At the r2SCAN on HSE06 geometries level, C on O's site next to interstitial Li in monoclinic HfO2 (P21/c) (charge 0, spin 1/2, on the O site with 4 Hf at a mean 2.20 Å, about C1 symmetry, nucleus: Li with 4 O at 1.83 to 2.16 Å, 1 C at 2.09 Å and 2 Hf at 2.44 to 2.55 Å, part of the defect, 2.09 Å from the atom with the most spin) shows an isotropic hyperfine constant a(⁷Li) of -5.63 MHz, a lithium-7 axial hyperfine parameter (A∥ − a$_{iso}$)/2 of 1.65 MHz, a nuclear quadrupole coupling constant of lithium-7 of 0.16 MHz and a ∫(ρ↑ − ρ↓) dV over the atom's Voronoi cell of -0.002 electrons.

At the r2SCAN on HSE06 geometries level, a Be-for-Al substitution paired with a Li-for-Al substitution (BeAl–LiAl) in 2H-AlN (charge -1, spin 1, about C1 symmetry, nucleus: Li with 4 N at 1.91 to 2.30 Å, part of the defect, 2.18 Å from the atom with the most spin) shows an isotropic hyperfine constant a(⁷Li) of -4.51 MHz, a lithium-7 axial hyperfine parameter (A∥ − a$_{iso}$)/2 of -1.47 MHz, a nuclear quadrupole coupling constant of lithium-7 of 0.36 MHz and a ∫(ρ↑ − ρ↓) dV over the atom's Voronoi cell of 0.066 electrons.

According to PBEsol on HSE06 geometries, Li on Zn's site next to Mg on Zn's site in InGaZnO4 (P2/m) (Ga and Zn ordered in rows, charge +1, spin 1, about Cs symmetry, nucleus: Li with 4 O at 1.92 to 1.99 Å, part of the defect, 1.99 Å from the atom with the most spin) has an isotropic hyperfine constant a(⁷Li) of -2.13 MHz, a lithium-7 axial hyperfine parameter (A∥ − a$_{iso}$)/2 of 0.70 MHz, a nuclear quadrupole coupling constant of lithium-7 of -0.09 MHz and a ∫(ρ↑ − ρ↓) dV over the atom's Voronoi cell of -0.006 electrons.